First-principles data

Task: estimate the DFT-PBEsol result for AuPbSeF (P4/nmm).
Answer: bulk modulus 74 GPa